Computed values

Task: estimate the band alignment (HSE06, as a correction to r2SCAN+rVV10) result for the (0001) face of ilmenite cadmium titanate (No. 148) (remark: about 1.0 eV more on a face of like energy).
Answer: barrier for holes from CdTe by HSE06 at the most stable face 0.88 eV

Q: What does r2SCAN+rVV10 give for Cu9Ni4Sc11 (No. 65)?
A: The formation energy is -0.28 eV per atom.

Task: estimate the HSE06 result for ScSe2S (No. 11).
Answer: calculated band gap 0.00 eV

Task: estimate the r2SCAN+rVV10 result for Ge3Te2S (P3m1).
Answer: density 5.65 g/cm³, energy above competing phases 81 meV/atom and cohesive energy 3.44 eV/atom